Q: What does PBEsol ΔSCF on r2SCAN+rVV10 geometries give for a surface Ru atom (bonded to 6 Al and 4 Ru, and to O of the adsorbate; 0.1 Å above the adsorbate-free surface's top heavy atom) beside intact adsorbed MoOCl4 on clean (110)-oriented RuAl surface (adsorption density 1.00 nm⁻²) (remark: its lab check passed, but had no case like this; at best metastable, as a reacted form is lower)?
A: The ΔE$_{B}$(Ru 3d5/2) relative to the substrate line is 0.32 eV.